Simulation summary

Within r²SCAN+rVV10+SOC, the La₆Co₂N (110) surface [C2/m] (11.2 Å film) is found to have an E_vac − EF of 2.61 eV.
Within HSE12s, the (010) surface of CrRh2 [Cmcm] (6.8 Å film) (remark: doubtful: the cells may be in different spin or electronic states, so their differences needn't come from the stated change) is found to have an E_vac − EF of 4.59 eV.
Within r2SCAN, a (110) film of MgNbCo₂ (about 9 Å thick) (remark: doubtful) is found to have an E_vac − EF of 4.25 eV.
the SrCa₂Zn₂ (100) surface [Cmmm] (4.4 Å film) was studied in r²SCAN+SOC, where its E_vac − EF equals 2.74 eV.
the PdBiAs (001) surface [P2₁3] (12.7 Å film) was studied in r2SCAN, where its E_vac − EF equals 4.47 eV.
Within HSE06, the (100) surface of Ti4N3 [I4/mmm] (6.3 Å film) is found to have an E_vac − EF of 2.74 eV.
Within r²SCAN+SOC, the NiAs-type titanium monoselenide (112̄0) surface [P6₃/mmc] (10.1 Å film) is found to have an E_vac − EF of 3.84 eV.
Within optB86b-vdW, the WTiSiGe₃ (100) surface [C2] (10.5 Å film) is found to have an E_vac − EF of 4.62 eV.
Within MVS, the (11-20) surface of MgRh3In2 [P-3m1] (8.9 Å film) is found to have an E_vac − EF of 4.37 eV.
the BaAuIn₂Ge (100) surface [I4mm] (4.7 Å film) was studied in HSE06, where its E_vac − EF equals 3.62 eV.
Within LDA, the YRhPdZn (110) surface [F4̄3m] (11.4 Å film) is found to have an E_vac − EF of 3.52 eV.
the NiCu₃ (100) surface [I4/mmm] (8.9 Å film) was studied in HSE06, where its E_vac − EF equals 4.53 eV.
Within PBEsol, the (100) surface of Hf2In5 [P4/mbm] (15.3 Å film) is found to have an E_vac − EF of 3.86 eV.
Within vdW-DF3-opt1, the Rh₂Au₃Zn₄ (112̄0) surface [P3̄m1] (8.6 Å film) is found to have an E_vac − EF of 5.00 eV.
Within PBEsol, the L10 PdCd (110) surface (10.6 Å film) is found to have an E_vac − EF of 4.32 eV.
Within HSE06, the (101) surface of Hf5RhSb2 [I4/mcm] (9.8 Å film) is found to have an E_vac − EF of 3.69 eV.